ZnMoN2 [P63mc], (11-20) surface, 4.3 Å film | r²SCAN | ionization potential 4.8 eV